1. the transition state of the gas-phase protolysis RhF6 + CH3OH → Rh(CH3O)F5 + HF, doublet path: ωB97X-D3(BJ) (remark: spin-contaminated) Rh-F distance (breaking bond) 2.19 Å, Rh-F Mayer bond order (breaking bond) 0.27, H-O distance (breaking bond) 2.33 Å, H-O Mayer bond order (breaking bond) 0.00, Rh-O distance (forming bond) 2.50 Å, Rh-O Mayer bond order (forming bond) 0.29
2. product complex (PC) for the ligand exchange RhF6(g) + BCl3(g) → RhClF5(g) + BCl2F(g), quartet spin state: ωB97X-D3(BJ) Rh-F distance (bond that the reaction breaks) 3.51 Å, Rh-F Mayer bond order (bond that the reaction breaks) 0.00, B-Cl distance (bond that the reaction breaks) 3.30 Å, B-Cl Mayer bond order (bond that the reaction breaks) 0.00, Rh-Cl distance (bond that the reaction forms) 2.31 Å, Rh-Cl Mayer bond order (bond that the reaction forms) 0.80